Calculated properties

Within r2SCAN, Co4B2H (I-42m) (remark: the magnetic order is undecided) is found to have a magnetic moment of 0.0 μB per atom.
Within PBEsol+DMFT at 600 K, NiO$_{2}$Rb$_{3}$ (P4$_{1}$2$_{1}$2) is found to have a magnetic ions' share of the states at the poorer edge of that gap of 53 %.
CuNiF8 (P2/c) was studied in r2SCAN, where its theoretical band gap equals 0.2 eV.
AuS (gold monosulfide) (C2/m) (spin-paired calculation) was studied in r2SCAN+rVV10, where its volume equals 21 Å³ per atom.
Within r2SCAN, the (100) surface of Ta4Si3 (I-43d) is found to have a surface energy of 1.9 J/m².
La2MgNiO5 (P21/m) was studied in r2SCAN+U, where its formation energy equals -3.0 eV per atom.
Within r2SCAN, CrNiSi$_{4}$Sm$_{2}$ (Pmmn) is found to have a bulk modulus of 112 GPa.
Within r2SCAN, ScW2N5 (Cmcm) is found to have a formation energy of -0.8 eV per atom.
Within r2SCAN, Fe$_{4}$Sb (I4/mmm) is found to have a bulk modulus of 133 GPa.
Within r2SCAN+rVV10, Te$_{7}$Ti$_{3}$ (P2$_{1}$/m) is found to have a density of 6.18 g/cm³, an energy above competing phases of 21 meV/atom, a cohesive energy of 3.95 eV/atom and a states at Fermi level of 0.43 per eV per atom.
Within HSE06, As$_{2}$HgS$_{4}$ (P1) is found to have a theoretical band gap of 2.5 eV.
Within PBEsol, Au$_{5}$FGe$_{3}$ (P1) is found to have a volume of 19 Å³ per atom.
SrYSnSb3 (P-3m1) was studied in r2SCAN, where its formation energy equals -0.8 eV per atom.
NO$_{4}$RuW (Pccn) was studied in r2SCAN+rVV10, where its magnetic moment equals 0.0 μB per atom.
HfSe$_{6}$SnW (P1) was studied in r2SCAN+rVV10, where its formation energy equals -0.8 eV per atom.
The (2-1-12) surface of Mn2Te3 (P-31c) was studied in r2SCAN, where its work function equals 5.0 eV.